DFT results

calcium monosilicide (Cmcm), complex formed by the O interstitial and a missing Ca atom (O(i)–V(Ca)) by DFT (r2SCAN) (remark: not checked against measurements; only metastable, as the same atoms are lower as a pair) -> ΔEf relative to the most stable O site (Ca-rich limit set by E_f = 0 for a native defect) 3.65 eV, ΔEf relative to the most stable O site (Si-rich limit set by E_f = 0 for a native defect) 0.51 eV, ΔEf relative to the most stable O site (midpoint chemical potentials) 1.80 eV
CaAl4 (I4/mmm), complex formed by the O interstitial and a missing Ca atom (O(i)–V(Ca)) by DFT (PBEsol) (remark: not checked against measurements) -> ΔEf relative to the most stable O site (Al-rich limit set by E_f = 0 for a native defect) 0.17 eV, ΔEf relative to the most stable O site (Ca-rich limit set by E_f = 0 for a native defect) 2.52 eV, ΔEf relative to the most stable O site (midpoint chemical potentials) 1.21 eV